Computed values

beta-silicon carbide, Ag-on-Si substitution, 3C polytype, charge -2, spin 1/2, about C3v symmetry, nucleus: Si with 4 C at 1.87 to 1.89 Å, 4.6 Å from the atom with the most spin, mean of 3 alike; DD-PBE0 on HSE06 geometries (remark: the isotropic part lacks core polarization); ²⁹Si a_iso -2.77 MHz; ²⁹Si anisotropic hyperfine parameter b (with A∥ = a + 2b) -0.81 MHz
Cl at the Ag Σ11 (113) symmetric tilt GB with [1-10] tilt axis (fcc), Γ = 1/0.70 atoms/nm²; RPBE (remark: only its sign in r2SCAN was checked against measurements); Rice-Wang embrittlement energy per solute atom, signed negative for embrittlers and positive for cohesion enhancers, solute at its lowest-energy site on either fracture surface -1.78 eV
amorphous In-Ga-Zn-O (In:Ga:Zn = 1:4:1), O atom (neighbours Ga at 1.80 Å (which has 4 O), Ga at 1.83 Å (5 O); 2.92 Å from the defect) at an O vacancy holding one H (charge -1; as H on metal; the missing O was bonded to 3 Ga; nearest metals Ga at 1.7 Å, Ga at 1.7 Å, Ga at 1.7 Å, Ga at 3.5 Å and Ga at 3.7 Å); LAK ΔSCF on r2SCAN geometries (remark: not checked against measurements; a learned potential made the glass; metals trap two of the electrons, and in HSE06 such forms are almost never as stable as charge +1; without the cell's charged background, about 0.2 eV higher per unit of positive charge); O 1s XPS binding energy shift vs. the mean over O atoms in the defect-free film -1.24 eV
β-Si3N4(0001) slab with 6.0 F atoms and 6.0 NH groups per nm², recoil ejection of NH from the surface, kick 25° from the outward normal at a random open azimuth to the group NH as a whole, which has 2 N-Si bonds to the surface and whose N lies 1.32 Å below the highest atom, 1.50 nm² cell at 0 K, one trajectory after a recoil of 11.47 eV; r2SCAN molecular dynamics; maximum magnitude of the restoring force acting on the outgoing NH 8.41 eV/Å; Δz of NH at F_max 0.8 Å; outgoing polar angle θ_out of NH at the point of escape 13 deg; surface-parallel component of the NH translational energy at escape 0.09 eV; internal kinetic energy of NH at the moment of escape 0.31 eV; instantaneous kinetic energy of the substrate atoms as the NH breaks clear 1.56 eV
a free-standing (112) film of 8 cation layers cut from tetragonal (P42/nmc) Hf0.5Zr0.5O2, indexed on a 3.6 × 3.6 × 5.2 Å cell, Hf and Zr in alternate planes, with 1 HCl taken up on each face per 37 Å² cell; r2SCAN on r2SCAN+rVV10 geometries (remark: not checked against measurements; it may have no barrier to the lower form; rough, as the bare film leaves this phase; only metastable); binding energy per adsorbed HCl relative to the pristine film (negative for favorable binding) -2.139 eV
otherwise clean InP(110) surface, reaction H* + H* → H2(g) (recombinative desorption) at two top atoms that face each other across a trough (In-H and P-H), 1.47 nm² supercell; rev-vdW-DF2//r2SCAN+rVV10 (remark: r2SCAN+rVV10 missed its lab check on barriers); ΔE‡ 0.63 eV; reverse activation energy from the adsorbed products 0.84 eV
vacancy on the Ga site near the interface of Al2O3 and As-terminated In0.5Ga0.5As (001), IF 1, upper As-terminated (001) In0.5Ga0.5As face against Al2O3, depth 2.4 Å in In0.5Ga0.5As, NN: 4 As; r²SCAN (remark: one site in one model; one charge is only metastable; the defect moves or rebonds away from this site; includes a wider rearrangement of the stack; not converged with the cell's size; a lower state of another sort isn't counted; the same calculation in HSE06 missed its lab check); Fermi level position above the In0.5Ga0.5As VBM where the stable charge state changes between +1 and 0 0.53 eV
the first intermediate in the aqueous cleavage of the Ge-Si bond of Ge(SiH3)(OH)2-SiH3 (a cluster model of SiGe) by OH⁻, no further explicit waters, etchant at 1 mol/L, associative path; at this point: adduct; ωB97M-V/SMD//B3LYP-D4; Wiberg bond index of the Ge–Si bond to the leaving group 0.92; intrinsic atomic orbital (IAO) charge on the Ge center 0.90 e; net atomic charge of the leaving Si from IAO population analysis 0.36 e
InSb (space group F-43m) doped with 2.3×10²⁰ cm⁻³ Te occupying 1.56% of the Sb sublattice, periodically arranged neutral impurities, cell dimensions from r2SCAN+rVV10 for the undoped crystal, no spin-orbit interaction; TASK on r2SCAN geometries (remark: the same calculation in HSE06 missed its lab check); calculated change in E_g with doping (host-like valence edge to host-like conduction edge) -0.008 eV
non-crystalline Al2O3 layer over a non-crystalline In3GaZn2O8 underlayer, Zn atom (bonded to 3 O at 1.88 to 1.92 Å; 5.3 Å from the defect's centre; 1.6 Å into the amorphous In3GaZn2O8 from the interface) at an In vacancy with added H (charge +1; spin moment 1 μB; 1.6 Å into the amorphous In3GaZn2O8 from the interface) in a stack; HSE06 ΔSCF (remark: atoms' shifts narrowly missed their lab check; one small model of the interface; the mean of any spin-split line; the passivant doesn't stay bonded at the defect); ΔBE (Zn 2p, same atom, with defect minus without) 0.71 eV
amorphous In-Ga-Zn-O (In:Ga:Zn = 3:1:1), O atom (bonded to 4 In; 3.57 Å from the defect) at an O vacancy (charge 0; the missing O was bonded to 4 In; nearest metals In at 1.9 Å, In at 2.3 Å, In at 2.6 Å, In at 2.6 Å and In at 2.8 Å); LAK on r2SCAN geometries (remark: such values missed their lab check; a learned potential made the glass; it may ionize in a larger cell); oxygen-17 quadrupolar coupling C_Q -1.43 MHz
diamond cubic silicon, Au–Na defect pair (Au_Si–Na_i), charge -1, spin 1/2, about C1 symmetry, nucleus: Si with 4 Si at 2.35 to 2.36 Å, 5.89 Å from the atom with the most spin; PBEsol on HSE06 geometries (remark: the isotropic part lacks core polarization); ²⁹Si a_iso -17.1 MHz; ²⁹Si anisotropic hyperfine parameter b (with A∥ = a + 2b) -3.32 MHz
β-gallium oxide (No. 12), Pd-on-Ga substitution, charge -1, spin 1, on the Ga site with 6 O at a mean 2.00 Å, about Cs symmetry, nucleus: Ga with 6 O at 1.95 to 2.10 Å, 3.1 Å from the atom with the most spin, mean of 2 alike; HSE (remark: the isotropic part lacks core polarization); gallium-69 contact hyperfine constant -9.57 MHz; axial hyperfine coupling constant b of ⁶⁹Ga (with A∥ = a + 2b) 0.35 MHz
wet-etch step in which HCl in water breaks the Y-O bond of the Y2O3 cluster model Y(OH)F(H2O)-OY(OH)2(H2O), microsolvated by 3 additional H2O, c(preassociated etchant) = 1 mol/L, entering ligand first adds to the metal center; ωB97M-V/SMD//B3LYP-D4 (remark: this method missed its lab check; includes the metal's uptake of water; the metal may hold too few waters; forms with a further bridge, which can be much lower, were left out); Gibbs free energy of the reactant complex relative to the separated reactants at 25 °C -146.4 kJ/mol; relative Gibbs energy of TS1 (Y-Cl formation, 25 °C, separated reactants taken as zero) -126.2 kJ/mol; ΔG‡(TS2) with respect to the separated reactants for Y–O bond scission at 25 °C -101.6 kJ/mol; Gibbs free energy of the product complex relative to the separated reactants at 25 °C -118.2 kJ/mol
Au (Fm-3m), La on Au's site; RPBE on r2SCAN geometries (remark: not checked against measurements); heat of solution of La from bulk lanthanum -1.80 eV
wurtzite gallium nitride (No. 186), interstitial Na atom, q = +1; HSE; on-site force constant of Na along the softest direction 12.0 eV/Å²; intermediate principal on-site spring constant k_mid of sodium 17.7 eV/Å²; largest eigenvalue of the on-site force-constant matrix of Na 17.7 eV/Å²
bond cleavage in CH3CH2I* to yield CH3CHI* and H* on Ru(0001) with an acetylacetonate adlayer of 2.5 ligands nm⁻², 1.59 nm² cell, acac: acetylacetonate; rev-vdW-DF2 (remark: this method missed its lab check on clean surfaces' barriers; the barrier may be too high, as the path starts above the reactants' lowest state); activation energy from the adsorbed reactant 1.94 eV; E_TS − E(separately adsorbed products) 0.98 eV; transition-state level on the energy profile, with the gas-phase reactant as zero 0.32 eV
MgO (Fm-3m), B on Mg's site next to Sc on Mg's site, charge +1, spin 1/2, about Cs symmetry, nucleus: O with 5 Mg at 1.97 to 2.05 Å, 2.77 Å from the atom with the most spin; DD-PBE0 on HSE06 geometries; ¹⁷O A_iso -39.6 MHz; ¹⁷O anisotropic hfi parameter (A∥ − a)/2 -4.68 MHz; electric quadrupole interaction constant eQV_zz/h of O-17 1.61 MHz; spin density integrated over the atom's Voronoi cell 0.041 electrons
regular Hf–O bond near the HfO2/Ge(001) interface, 1.8 Å into the amorphous HfO2 from interface 1, the upper (001) face of Ge against HfO2, total charge 0, reaction: among the atoms of Hf-O + H2O, a step that breaks Ge-Ge, O-Hf, O-Hf, Hf-O and O-H and forms Ge-O, Hf-O, Hf-O and O-H; r²SCAN (remark: one path at one site in one model; an end point may not be fully relaxed; not checked against measurements); final-state energy on the reaction path, measured from the unreacted neutral site and isolated H2O -1.53 eV
amorphous In-Zn oxide (In:Zn = 1:2), O atom (bonded to 2 In and 2 Zn at 1.94 to 2.49 Å), defect-free, quenched sample 3; r²SCAN (remark: such values missed their lab check; a learned potential made the glass; the sign means little, as η is near 1); oxygen-17 quadrupolar coupling C_Q 1.34 MHz; η_Q 0.96
HF-treated Al2O3(1-102) (alpha phase, bare before treatment, 12.3 molecules adsorbed per nm²), removal of one surface atom as H2O(g), 1.22 nm² supercell; rev-vdW-DF2//r2SCAN+rVV10 (remark: not checked against measurements; a rebuilt layer, which a real surface needn't reach; an upper bound); energy required for removal at the least strongly held site found, any ligands being taken from the surface 0.80 eV
Si–Si bond scission by aqueous OH⁻ in SiF3-Si(GeH3)3 (SiGe cluster model), plus 3 explicit H2O, etchant conc. 1 M, proceeding associatively on a path other than the lowest found; r2SCAN-D4/SMD//B3LYP-D4 (remark: this method missed its lab check); Gibbs free energy barrier at 25 °C (largest rise from the reactants or any preceding minimum) 43.8 kJ/mol
gaseous ScCl3(py), name: trichloro(pyridine)scandium; binary-encounter-Bethe (BEB) theory on Hartree-Fock orbitals with an ωB97M-V threshold (remark: not checked against measurements); total ionisation cross section σ_ion for 100 eV electrons 22.7 Å²; total ionisation cross section σ_ion for 200 eV electrons 18.0 Å²; total ionisation cross section σ_ion for 500 eV electrons 10.6 Å²; total ionisation cross section σ_ion for 1000 eV electrons 6.40 Å²
aqueous cleavage of the Si-O bond of Si(C2H5)(CH3)2-OSiH3 (a cluster model of a silylated oxide or low-k film) by F⁻, 3 added explicit waters, c(etchant) = 1 mol/L, along the associative path; LC-ωPBE-D3(BJ)/SMD//B3LYP-D4 (remark: this method missed its lab check); Gibbs free energy barrier at 25 °C (largest rise from the reactants or any preceding minimum) 99.8 kJ/mol; log10 k (Eyring, per bond, k in s⁻¹, 25 °C, 1 M etchant) -4.7
zinc blende gallium arsenide (No. 216), Zn–vacancy defect pair (Zn_Ga–Va_Ga), total spin moment of 2 μB in the 0 charge state and 1 μB in the -1 charge state; DD-r2SCAN (remark: the same atoms are lower as another defect; it has rearranged away from the named sites; one vibration describes it poorly; from an extrapolated curve; such barriers missed their lab check, and real ones can be far lower); electron capture barrier from Marcus theory (initial charge state 0) 0.05 eV; classical barrier for hole capture at charge state -1 (configuration-coordinate diagram) 0.00 eV; ΔE_b for h⁺ capture (Marcus), initial charge state -1 0.00 eV
CH3CHCH2 on Rh(100); RPBE//rev-vdW-DF2 (remark: the same calculation in rev-vdW-DF2 missed its lab check); energy of adsorption (negative = exothermic) -0.40 eV; E_form using CH4 gas and H2 gas as references 2.63 eV
a-WO3, reaction W-O + H2O → W-OH + H-O of one molecule with one W-O bond, encounter complex at a reactive W–O bond of 1.84 Å, one chosen for a low product, attacked W bound to 4 O, leaving O bound to 2 W, angle 122° to the bond; r2SCAN+rVV10 (remark: a learned potential made the glass; other bonds change too; its cells are open ones, with large voids); Bader charge on the attacked W atom 2.97 e; partial charge (Bader) on the leaving O -1.10 e; Bader effective charge of the O atom originating from the molecule -1.23 e; Bader charge of the transferred hydrogen 0.68 e
Si-Si bond cleavage in Si(OH)3-SiH(SiH3)2 (a cluster model of silicon) by HF in aqueous solution, 3 added explicit waters, c(etchant) = 1 mol/L, along the associative path; LC-ωPBE-D3(BJ)/SMD//B3LYP-D4 (remark: this method missed its lab check; in ωB97M-V/SMD it lies below a neighboring minimum, so is no barrier from that side); ΔG‡ for H transfer via TS3 measured from the separated reactants at 25 °C 49.6 kJ/mol
zinc blende ZnSe, Cl–In defect pair (Cl_Se–In_Zn), charge 0, atom: Se with 3 Zn at 2.43 to 2.45 Å and 1 In at 2.72 Å, 2.7 Å from the defect; HSE06 ΔSCF on r2SCAN geometries (remark: such values missed their lab check, which had only other elements); Se 3d XPS chemical shift relative to the defect-free host -0.25 eV
SiH2Br2(ads) → SiH2Br(ads) + Br(ads) on Si-terminated Mo5Si3(110); r2SCAN+rVV10//rev-vdW-DF2 (remark: the same calculation in rev-vdW-DF2 missed its lab check; it probably has a faster way to split); activation energy from the adsorbed reactant 0.76 eV; transition-state level on the energy profile, with the gas-phase reactant as zero -0.83 eV
cubic yttrium oxide, N–Si defect pair (N_O–Si_Y), charge +3, spin 1/2, on the Y site with 6 O at a mean 2.28 Å, about C1 symmetry, nucleus: O with 4 Y at 2.22 to 2.35 Å, 3.12 Å from the atom with the most spin; PBEsol on HSE06 geometries; ¹⁷O A_iso -1.48 MHz; ¹⁷O anisotropic hfi parameter (A∥ − a)/2 -1.71 MHz; electric quadrupole interaction constant eQV_zz/h of O-17 0.56 MHz; spin density integrated over the atom's Voronoi cell 0.009 electrons
cubic diamond (carbon), Al–C defect pair (Al_C–C_i), charge -2, spin 1/2, about Cs symmetry, nucleus: C with 4 C at 1.44 to 1.58 Å, 2.22 Å from the atom with the most spin, mean of 2 alike; HSE; isotropic HFCC for ¹³C 69.0 MHz; axial component b of the carbon-13 hyperfine tensor (A∥ = a + 2b) 5.30 MHz; spin density integrated over the atom's Voronoi cell 0.040 electrons; spin-up minus spin-down s occupation in the atom's PAW sphere 0.010 electrons; p contribution to the site's PAW-sphere spin magnetisation 0.024 electrons